According to r2SCAN meta-GGA, tetragonal ErB₂C₂ [No. 127] (remark: 4f levels left out) has a calculated band gap of 0.0 eV. At the r2SCAN meta-GGA level, monoclinic InLiGe₂O₆ [No. 15] shows a calculated band gap of 3.3 eV. According to r2SCANh, monoclinic ordered LiSn₀.₅Si₀.₅S₂ [No. 8] has a calculated band gap of 3.0 eV. At the HSE06 hybrid DFT level, Sc3InS6 [I41/amd] shows a calculated band gap of 1.9 eV. At the DD-RSH-CAM with spin-orbit coupling level, tetragonal Ga₂SiTe [No. 122] shows a calculated band gap of 1.3 eV. At the TASK level, Ta2O2(Se2O5)(SeO3)2 [Pc] shows a calculated band gap of 3.6 eV. At the r2SCAN+rVV10 level, tetragonal CdCa₂N₂ [No. 139] shows a calculated band gap of 0.2 eV. According to HSE06 with spin-orbit coupling, aluminum arsenide (AlAs) has a calculated band gap of 2.0 eV. Experiment gives it a band gap of 2.16 eV (approximate). According to r2SCAN meta-GGA, trigonal Ir₂CaBa₃O₉ [No. 164] has a calculated band gap of 0.0 eV. At the r2SCAN+rVV10 level, orthorhombic MgSb₂ [No. 71] shows a calculated band gap of 0.0 eV. At the DD-r2SCANH with spin-orbit coupling level, CaZn3O4 [Cm] shows a calculated band gap of 4.0 eV. At the HSE06 hybrid DFT level, monoclinic HgCu₂SiTe₃S [No. 8] shows a calculated band gap of 0.8 eV. According to HSE06 hybrid DFT, tetragonal CaSiAs₂ [No. 122] has a calculated band gap of 1.6 eV. According to r2SCAN meta-GGA, monoclinic NbCoLaCaO₆ [No. 7] has a calculated band gap of 1.4 eV. At the HSE06 hybrid DFT level, rhombohedral ScAuO₂ [No. 166] shows a calculated band gap of 3.0 eV. According to r2SCAN+rVV10, monoclinic Sb₂OSeS [No. 12] has a calculated band gap of 1.2 eV. At the PBE0 level, orthorhombic lithium titanium silicate (Li₂TiSiO₅) [No. 62] shows a calculated band gap of 6.1 eV. According to HSE06 hybrid DFT, tetragonal Zr₂CeGeO₈ [No. 121] has a calculated band gap of 3.5 eV. According to r2SCAN meta-GGA, monoclinic BiSn₄In [No. 12] has a calculated band gap of 0.0 eV. According to DD-RSH-CAM with spin-orbit coupling, trigonal SrSiTeO₆ [No. 149] has a calculated band gap of 7.5 eV. According to r2SCAN+rVV10, monoclinic Ca₄NdO₁₀B₃ [No. 8] (remark: 4f levels left out) has a calculated band gap of 5.0 eV. According to HSE06 hybrid DFT, AgZn2GaSe2S2 [Cm] has a calculated band gap of 1.5 eV. At the HSE06 hybrid DFT level, AgCuAl2Te4 [I-4] shows a calculated band gap of 2.1 eV. According to HSE06 hybrid DFT, 15R-ZnS [R3m] has a calculated band gap of 3.4 eV. Measurements on ZnS (phase not stated) find a band gap of 3.68 eV (bulk, approximate value). At the HSE06 hybrid DFT level, Ti9GeO20 [C2/m] shows a calculated band gap of 3.4 eV. At the r2SCAN meta-GGA level, tetragonal ZnNi₇As₂ [No. 139] shows a calculated band gap of 0.0 eV. At the HSE06 hybrid DFT level, Sr6MgSn(BO3)6 [R-3] shows a calculated band gap of 6.0 eV. At the r2SCAN meta-GGA level, Hf2Au [I4/mmm] shows a calculated band gap of 0.0 eV. According to r2SCAN meta-GGA, orthorhombic strontium cerate (SrCeO₃) [No. 62] has a calculated band gap of 2.6 eV. According to HSE06 hybrid DFT, Zn4Sn2O7(O3) [Imm2] has a calculated band gap of 2.5 eV. At the r2SCAN meta-GGA level, monoclinic UNa₅O₅ [No. 12] shows a calculated band gap of 1.1 eV. At the PBE0 level, LiLuF4 [I41/a] shows a calculated band gap of 10.7 eV. Experimentally, LiLuF4 (I41/a) has a band gap of 10.4 eV (scheelite, single crystal).